Within PBEsol ΔSCF on r²SCAN+rVV10 geometries, a surface Ni atom (bonded to 4 Si, and to Zr of the adsorbate; level with the adsorbate-free surface's top heavy atom) beside intact adsorbed ZrCp(NMe2)3 on bare NiSi(010), in the setting Pnma, whose b is the shortest axis (coverage 0.44 per nm²) (remark: its lab check passed, but had no case like this; the thin slab distorts; the surface is metastable, as it has a lower form; partly dissociated, with a bond stretched by over 18%) is found to have a binding energy offset of the nickel 2p3/2 photoemission peak from the substrate's own peak of -0.73 eV.
Within RPBE ΔSCF on r²SCAN+rVV10 geometries, a surface Ni atom (bonded to 9 Ni, and to S of the adsorbate; 0.1 Å above the adsorbate-free surface's top heavy atom; one of 2 alike) beside reacted EtSH (split into C2H5S (on Ni) and H (on Ni)) on pristine nickel (111) substrate (surface coverage 1.20 nm⁻²) (remark: its lab check passed, but had no case like this; other products may be lower; about the mean of a spin-split line) is found to have a binding energy offset of the nickel 2p3/2 photoemission peak from the substrate's own peak of -0.05 eV.